Calculated properties

K2CdGe (Cmcm, No. 63) | DFT (r2SCAN) | calculated band gap: 0.22 eV
TiW2Ga3 (Cmmm) | hybrid DFT (HSE06) | calculated band gap: 0.00 eV